Simulation summary

P at the bcc Mo Σ5(001) twist boundary, boundary loaded with 1.01 solute atoms per nm² / GGA-PBEsol (remark: the same calculation in r2SCAN missed its lab check) / segregation energy at the most stable site, relative to the most stable site in bulk Mo (negative = bound) -1.51 eV